bare Cu(111) versus hydroxylated monoclinic ZrO2(-111), with 4.5 bridging OH per nm², initial uptake of HfCl4 after the inhibitor pyridine (100 Pa; a full layer wherever it stays), 10 Pa precursor partial pressure
functional: transition-state theory on r2SCAN+rVV10 (no better than guessing on published processes)
remark: this method missed its lab check on sticking probabilities; first steps on ideal surfaces, not a film's selectivity; the limits are for a further step that takes 1 s or no time; this approach missed its lab check on selectivity; uptake on Cu(111) is rough; uptake on ZrO2 may be too high
lower bound on the base-10 logarithm of the uptake rate on Cu(111) relative to ZrO2 at 150 °C: -20.7
lower bound on the base-10 logarithm of the uptake rate on Cu(111) relative to ZrO2 at 250 °C: -19.8
lower bound on the base-10 logarithm of the uptake rate on Cu(111) relative to ZrO2 at 350 °C: -7.2
upper end of the range of log10(rate on Cu(111) / rate on ZrO2) for uptake at 150 °C: -10.7
upper end of the range of log10(rate on Cu(111) / rate on ZrO2) for uptake at 250 °C: -9.4
upper end of the range of log10(rate on Cu(111) / rate on ZrO2) for uptake at 350 °C: 0.0